GGA-PBEsol gives a neutral phosphorus-on-iodine antisite (PI) in CdHgPI in Pmm2 (32-atom cell, from the pure elements) an energy of formation of 2.90 eV.

GGA-PBE predicts that a neutral missing aluminum atom (VAl) in AlGaN2 in P-4m2 (32-atom cell, from the pure elements) (remark: doubtful: it includes the strain energy of another functional's geometry) has an energy of formation of 8.35 eV.

BLYP predicts that a neutral B interstitial in GaBSb2 in P-4m2 (32-atom cell, from the pure elements) (remark: doubtful: it includes the strain energy of another functional's geometry) has an energy of formation of 2.39 eV.

r2SCAN meta-GGA gives a neutral missing yttrium atom (VY) (site 1 of 2) in Y2TaNbO8 in C2 (24-atom cell, from the pure elements) an energy of formation of 15.78 eV.

DFT-LDA gives a neutral sulfur-on-selenium antisite (SSe) (site 1 of 3) in Mo2SSe3 in P3m1 (24-atom cell, from the pure elements) (remark: doubtful: it includes the strain energy of another functional's geometry) an energy of formation of -0.73 eV.

PET-OMat-S (machine-learned potential) predicts that the neutral lead self-interstitial (Pb_i) in Na2MgPb in P63/mmc (32-atom cell, from the pure elements) has an energy of formation of 0.40 eV.

PBE+D3(BJ) predicts that neutral oxygen at an interstitial site (O_i) in W3MoS2Se6 in P3m1 (36-atom cell, from the pure elements) has an energy of formation of 0.10 eV.

PBE+D3(BJ) gives the neutral sulfur self-interstitial (S_i) in Mo2S3Se in P3m1 (24-atom cell, from the pure elements) (remark: doubtful: the cells may differ in a second way, such as a distortion that only some of them made, so their differences needn't come from the stated change) an energy of formation of 2.62 eV.

r2SCAN meta-GGA gives a neutral missing phosphorus atom (VP) in ZrCuSiP in P4/nmm (32-atom cell, from the pure elements) (remark: doubtful: it includes the strain energy of another functional's geometry) an energy of formation of 2.36 eV.

PET-OMat-S+D3(BJ) (machine-learned potential) predicts that a neutral N vacancy (next to 3 Ge) in Ge3Si3N8 in P-6 (28-atom cell, from the pure elements) has an energy of formation of 2.73 eV.

SevenNet-0 (machine-learned potential) predicts that a neutral missing fluorine atom (VF) in fluorite strontium fluoride in Fm-3m (24-atom cell, F-rich) has an energy of formation of 6.08 eV.

rVV10 gives a neutral missing silicon atom (VSi) (site 3 of 9) in GeSi3 in Pm (24-atom cell, Si-rich) (remark: doubtful: it includes the strain energy of another functional's geometry) an energy of formation of 2.40 eV.

SevenNet-0 (machine-learned potential) gives a neutral missing indium atom (VIn) (site 2 of 2) in In2GaAlO6 in R3 (40-atom cell, from the pure elements) an energy of formation of 6.89 eV.

optB86b-vdW gives the neutral oxygen self-interstitial (O_i) in SrPbTi2O6 in Amm2 (30-atom cell, from the pure elements) (remark: doubtful: it includes the strain energy of another functional's geometry) an energy of formation of 1.41 eV.

SevenNet-l3i5 (machine-learned potential) gives a neutral Li interstitial in InGa2Bi3 in P3m1 (24-atom cell, from the pure elements) an energy of formation of -0.64 eV.

GGA-PBE gives a neutral molybdenum-on-zirconium antisite (MoZr) in Li2ZrMoO6 in R3 (40-atom cell, from the pure elements) an energy of formation of 4.63 eV.